crystal	space group	case	functional	remark	Mo-C bond length (most elongated bond of this type) under a tensile strain of 12.5% [angstrom]	Mo-C bond length (most elongated bond of this type) under a tensile strain of 15% [angstrom]	Mo-C bond length (most elongated bond of this type) under a tensile strain of 17.5% [angstrom]	Mo-C bond length (most elongated bond of this type) under a tensile strain of 20% [angstrom]
CMo2	#60	ζ-Fe2N prototype, lattice axes ordered a < c < b, tensile loading along [010], transverse and shear stresses relaxed	DFT-r2SCAN	past the first instability in r2SCAN	2.198	2.222	2.245	2.270